At the optB86b-vdW level, W2HfMoS4Se4 (Pm) (remark: doubtful: it includes the strain energy of another functional's geometry) shows a ΔE_f of -0.89 eV/atom.
According to r2SCAN, rock salt lead telluride has a polycrystalline longitudinal sound velocity of 3.138 km/s, a polycrystalline transverse sound velocity of 1.821 km/s and an elastic Debye temperature θ_D of 184.5 K. Experimentally, PbTe (Fm-3m) has a longitudinal speed of sound of 2900 m/s, or 2.9 km/s (NaCl type), a transverse speed of sound of 1610 m/s (rock-salt, ultrasonic) and a Debye temperature of 125 K (cubic, single crystal).
At the PBEsol level, the (001) facet of LiAlO2 (lithium aluminate) (P4_12_12) (9.4 Å film) shows an average nearest-neighbor distance of 1.764 Å, an extent of the slab's atomic coordinates along the surface normal of 8.013 Å and a minimum distance between any two atoms of 1.669 Å.
According to SevenNet-l3i5 (machine-learned potential), InGa2AlSb3As (Cm) has a bulk modulus B of 42 GPa.
At the PBEsol level, neutral Ag on the S site (AgS) in Ag2S (silver sulfide) (Cmcm) (under -1% of biaxial strain in the (001) plane, 24-atom cell) shows a mean radial shift ⟨Δr⟩ of the defect's first neighbours (negative if inward) of 0.022 Å and a largest displacement of a host atom of 1.046 Å.
At the PBEsol level, a neutral Ge interstitial in TiPtGe (I-4m2) (under +0.8% of biaxial strain in the (001) plane (on the ordered crystal's own axes), 24-atom cell, from the pure elements) shows an E_f of 1.99 eV.
According to MACE-MPA-0+D3(BJ) (machine-learned potential), Hf3Se5S (P31m) has a mean atomic volume of 23.4 Å³/atom.
According to rev-vdW-DF2, Bi2Se2IBr (Pmn2_1) has a hole eff. mass (directional harmonic avg.) of 0.869 mₑ.